Calculated properties

a-InGaZnO4, O atom (neighbours Ga at 1.82 Å (which has 4 O), Zn at 2.01 Å (4 O), In at 2.06 Å (4 O); 2.95 Å from the defect) at an O vacancy (charge +1; the missing O was bonded to 3 In and 1 Ga; nearest metals In at 2.1 Å, In at 2.2 Å, In at 2.3 Å, Ga at 2.3 Å and Ga at 3.3 Å); LAK on r2SCAN geometries (remark: a learned potential made the glass; it may ionize in a larger cell; this form is never the stable one in HSE06); s-projected atomic spin population (PAW sphere) 0.004 electrons; p-orbital spin population in the atom's PAW sphere 0.045 electrons
amorphous In-Ga-O with In:Ga = 1:2, In atom (neighbours O at 2.04, 2.05, 2.05 and 2.15 Å; nearest metal Ga at 3.10 Å; 4.89 Å from the defect) at an O vacancy (charge +1; the missing O was bonded to 1 In and 2 Ga; nearest metals In at 1.9 Å, Ga at 1.9 Å, Ga at 2.3 Å, Ga at 3.1 Å and Ga at 3.7 Å); DFT-r2SCAN (remark: a learned potential made the glass; this form is never the stable one in HSE06); s-projected atomic spin population (PAW sphere) 0.004 electrons; p-orbital spin population in the atom's PAW sphere 0.001 electrons; l = 2 spin population in the atom's PAW augmentation sphere 0.000 electrons
amorphous In-Ga-Zn oxide (In:Ga:Zn = 3:1:1), O atom (neighbours Ga at 1.85 Å (which has 3 O), In at 2.26 Å (6 O), In at 2.35 Å (6 O), In at 2.51 Å (7 O); 3.23 Å from the defect) at an O vacancy (charge +1; the missing O was bonded to 3 In and 1 Ga; nearest metals In at 1.9 Å, Ga at 2.0 Å, In at 2.7 Å, In at 2.7 Å and In at 3.6 Å); LAK on r2SCAN geometries (remark: a learned potential made the glass; this form is never the stable one in HSE06); s-projected atomic spin population (PAW sphere) 0.003 electrons; p-orbital spin population in the atom's PAW sphere 0.044 electrons
amorphous In-Ga-Zn oxide (In:Ga:Zn = 1:3:2), H atom (neighbours Ga at 1.63 Å (which has 3 O), In at 2.25 Å (4 O); nearest O at 2.75 and 2.75 Å) at an O vacancy holding one H (charge 0; as H on metal; the missing O was bonded to 2 In and 1 Ga; nearest metals In at 1.7 Å, In at 2.0 Å, Ga at 2.2 Å, Zn at 3.4 Å and Zn at 3.5 Å); HSE06 on r2SCAN geometries (remark: a learned potential made the glass; this form is never the stable one in HSE06); s-projected atomic spin population (PAW sphere) 0.035 electrons